Simulation summary

DFT (r2SCAN) gives a neutral Na_i center in α-NaH2N (supercell of 32 atoms) a maximum change in position of a host atom of 1.109 angstrom.

SCAN gives a Hg_Ga center (site 1 of 4) in Ga2InAlN2As2 (Pmm2, #25) (Hg doping level: 25%) a N(E) within ~0.4 eV of EF of 0.172 states/eV per atom.